## Bi$_2$S$_3$ (bismuth sulfide), two-dimensional structure, +3.6% in-plane biaxial strain
rSCAN results
electron affinity: 5.76 eV

## PbSnO$_2$, two-dimensional structure, +2% in-plane biaxial strain
LAK results
remark: doubtful
electron affinity: 3.34 eV

## In$_6$Se$_5$S, two-dimensional structure, +2% in-plane biaxial strain
MS2 results
electron affinity: 4.51 eV

## Sb2SeTe2, sheet, -0.5% uniaxial strain along a shortest lattice vector
PBE+D3(BJ)+SOC results
remark: doubtful
electron affinity: 4.79 eV

## GeBiSbTe4, nanosheet, +2% biaxial strain in its plane
PBE0@PBE results
remark: doubtful
electron affinity: 4.12 eV

## Y$_2$Se$_3$ (yttrium(III) selenide), two-dimensional structure
vdW-DF-cx results
electron affinity: 4.67 eV

## ordered In$_{0.5}$Ga$_{0.5}$S, two-dimensional structure, uniaxial strain ε$_{yy}$ = +1.5%, y in-plane and ⊥ shortest lattice vector
PBE+D3(BJ) results
remark: doubtful
electron affinity: 4.27 eV

## ordered WS$_{1.5}$Se$_{0.5}$, two-dimensional structure, uniaxial strain ε$_{yy}$ = +0.5%, y in-plane and ⊥ shortest lattice vector
r2SCAN meta-GGA results
remark: doubtful
electron affinity: 3.54 eV